Crystal; Space group; System; Functional; Remark; e²qQ/h of ²⁷Al [MHz]; Asymmetry parameter η
wurtzite AlN; P63mc; Mg on Al's site next to Si on Al's site, charge +1, spin 1/2, about C1 symmetry, nucleus: Al with 4 N at 1.86 to 1.91 Å, 1.9 Å from the atom with the most spin; HSE; the sign means little, as η is near 1; -4.61; 0.92